formula	space group	theory	polycrystalline transverse sound velocity [km s⁻¹]	Debye temperature (elastic) [K]
GaBP2	R3m	PW91	4.514	584.2
ZrGeO4	Cmmm	DFT-PBE	4.314	634.6